Calculated properties

RhPt8 in I4/mmm, Al substituting for Pt (next to 11 Pt and 1 Rh), 1 in 24
functional: r²SCAN
lattice constant a: 8.313 Å
lattice constant c: 3.917 Å
mean distance from the doped site to its 12 nearest neighbours: 2.733 Å
change in volume per atom: -0.536 %

VCoNi$_{2}$Si$_{5}$ in Imm2, no. 44, (010) slab, slab thickness = 7.6 Å
functional: DFT-LDA
density of states within about 0.2 eV of the Fermi level: 0.441 states/eV per atom